According to HSEsol, ordered Sn0.5Ge0.5ScSbS4 (C222) (remark: doubtful: it includes the strain energy of another functional's geometry) has an energy of mixing from SnScSbS4 and GeScSbS4 in the I-4m2 structure of -0.648 meV/atom.